compound & system & theory & remark & result \\
\hline
β-Si3N4(0001) with 6.0 NH2/nm² and 6.0 NH/nm² & band of the antisymmetric C-H stretch of CH3 bonded to N (2 modes per cell) at the reacting site after the step N-H* + SiMe3(NMe2) → N-SiMe2(NMe2)* + CH4, in-plane cell area of 1.5 nm² & rev-vdW-DF2 & the product may have lower forms & bond length averaged over the stretching bonds 1.100 Å \\
tetragonal P42/nmc Hf0.5Zr0.5O2 with Ga and Nb substituting 12.5% and 12.5% of the cations, respectively & cell and ions relaxed to zero stress, single Hf12Zr12Ga4Nb4O64 SQS cell & DFT (r2SCAN) & not checked against measurements; the tetragonal cell is distorted, and is tetragonal only on average & smallest pseudocubic lattice constant 5.028 Å; second-longest pseudocubic lattice parameter 5.040 Å; maximum pseudocubic lattice parameter 5.306 Å \\
CH3C* dissociation into CH3* and C* on the Al/Ir-terminated IrAl(110) surface & - & rev-vdW-DF2 & this method missed its lab check & activation energy (Ea) relative to the adsorbed reactant state 2.05 eV \\
SiO2(101) (α-cristobalite, single SiOH: 4.9 nm⁻²) & F atom (bonded to Si of the surface) of reacted XeF2 (split into FHOXe (with OH from the slab, with no bond to the surface) and F (on Si)), adsorbate coverage of 0.61 per nm² & HSE06 ΔSCF on r2SCAN+rVV10 geometries & not checked against measurements; other products may be lower & chemical shift ΔEb of the fluorine 1s binding energy relative to fluorine bonded to xenon in XeF2 vapour 1.24 eV \\
single N atom inserted into amorphous Ti42Si8N50 & averaged over cells, 50% occupancy of the most stable site in equilibrium with ideal N2 gas & RPBE on rescaled r2SCAN geometries & not checked against measurements; the glass itself settled at a site, which makes this unsure; a most stable site has a host atom moved to another place, and a lower one may have been missed; a learned potential made the glass & common logarithm of the gas pressure p (bar) at 25 °C -47.1; common logarithm of the gas pressure p (bar) at 100 °C -35.8; common logarithm of the gas pressure p (bar) at 400 °C -15.9 \\
slab model of the antipolar orthorhombic Pbca HfO2 (010) surface (free-standing, 2 cation layers) & indices defined for lattice constants 10.0, 5.2, 5.0 Å, nothing adsorbed & one-shot HSE06 on r2SCAN+rVV10 orbitals and geometries & not checked against measurements; the film left that phase as it relaxed, and what it became depends on the search & slab energy in excess of the bulk crystal divided by the total area of both surfaces 1.290 J/m^2; relative energy with the bulk monoclinic (P21/c) phase set to zero 1069.5 meV per cation \\
SiI3CH2CHCH2(ads) → SiI2CH2CHCH2(ads) + I(ads) on Si-terminated NiSi2(111) & - & rev-vdW-DF2 & this method missed its lab check & activation energy (Ea) relative to the adsorbed reactant state 0.58 eV; transition-state level on the energy profile, with the gas-phase reactant as zero -0.73 eV \\
H2O/2OH defect from one additional water molecule in amorphous In-Ga-Zn-O (cation composition 1:3:6) & charge 0, as two hydroxyls, with O bonded to Ga at 1.86 Å, Ga at 1.90 Å, and O bonded to Zn at 1.97 Å, Zn at 2.04 Å, Zn at 2.07 Å & DFT (r2SCAN) & a learned potential made the glass & highest local vibrational mode frequency of the defect (harmonic, frozen host) 3664 cm-1; Bader charge averaged over those O atoms -1.27 e \\
C2/m β-Ga2O3 with 1.67% In substitution on the Ga sublattice (6.3×10²⁰ dopants/cm³) & periodic neutral impurity centers, 6 O in the first coordination shell, pristine r2SCAN lattice vectors, non-SOC calculation & TASK on r2SCAN geometries & not checked against measurements & cell volume times rms matrix element of the dopant potential between conduction states separated by 0.56 Å⁻¹ and lying 0.92 eV from the band edge 26 eV Å³ \\
Cl/Si(100)-(2×1) with Cl-Si-Si-Cl dimers & etch step (*Si)2(*SiCl)SiCl + MeOH(g) → (*Si)2(*SiCl)Si(OCH3) + HCl(g) (MeOH replacing Cl), simulation cell of 1.18 nm² & RPBE//r2SCAN+rVV10 & not checked against measurements & adsorption energy ΔE_ads of the unreacted species (more negative = more strongly bound) 0.07 eV; ΔE_rxn with reactants and products at infinite separation 0.20 eV; final-state energy relative to the separated reactants (products still adsorbed) 1.07 eV; E_des of the gaseous product -0.88 eV \\
gas-phase reaction Si(OCH3)3(CH2CH2CH3) + cyclo[OSiH2OSiH2] → Si(OCH3)2(CH2CH2CH3)(OSiH2OSiH2OCH3) & second reactant: a molecular model of a siloxane ring of two Si; surface modeled: silica & transition-state theory with Eckart tunneling on PBE0-D3(BJ)//ωB97X-D3(BJ) & not checked against measurements; overstated, as the saddle lies below the reactants & log10 rate constant (cm3 molecule-1 s-1, 100 °C, high-P limit) -16.2; log10 rate constant (cm3 molecule-1 s-1, 200 °C, high-P limit) -16.2; log10 rate constant (cm3 molecule-1 s-1, 300 °C, high-P limit) -16.2; log10 rate constant (cm3 molecule-1 s-1, 400 °C, high-P limit) -16.1 \\
N-decorated O vacancy near the interface of amorphous Al2O3 on amorphous InGaZnO4 & 1.6 Å deep in a-InGaZnO4, measured from interface 2 & DFT (r2SCAN) & one site in one model; not checked against measurements & binding energy Eb referenced to an isolated N atom, positive for a bound state, with the defect charge unchanged at 0 3.79 eV \\
amorphous In-Ga-Zn-O (In:Ga:Zn = 2:3:1) & O atom (bonded to 3 Ga; 2.62 Å from the defect) at an O vacancy holding one H (charge +1; as H on metal; the missing O was bonded to 1 In, 2 Ga and 1 Zn; nearest metals Ga at 2.0 Å, Ga at 2.2 Å, Zn at 2.2 Å, In at 2.6 Å and Ga at 2.9 Å) & LAK on r2SCAN geometries & such values missed their lab check; a learned potential made the glass; includes a lasting rearrangement of the glass & ¹⁷O quadrupolar coupling constant C_Q 5.64 MHz \\
rock-salt MgO & scandium replacing magnesium (Sc_Mg) & DD-RSH-CAM & this method missed its lab check on levels & zero-phonon transition energy for hole capture by the q = 0 defect 7.72 eV; relaxation energy E_rel (hole capture, initial charge 0) 1.38 eV; avg. phonon energy (h⁺ capture at q = 0) 79 meV; HR factor S, lower limit (h⁺ capture, charge state 0) 17.3; classical NMP hole-capture barrier (initial charge state 0) 7.30 eV; Eem (radiative h⁺ capture, initial charge 0) 6.34 eV \\
interstitial H near the interface of monoclinic HfO2(001) on amorphous SiO2 & 6.3 Å into the amorphous SiO2 from interface 1, bonded to 1 O at charge +1, bonded to 1 Si at charge -1 & hybrid DFT (HSE06) & one site in one model; this method missed its lab check & isotropic part of the 1H hyperfine tensor at the atom with the largest spin, charge state 0 1459.2 MHz \\
reaction step from RuOF4* and SiH3* to RuOF3* and SiH3F* on the Ru(0001) facet & - & rev-vdW-DF2 & this method missed its lab check; only an estimate, as no saddle converged; a reactant or product has no intact minimum & activation barrier with respect to the separately adsorbed reactants 0.54 eV \\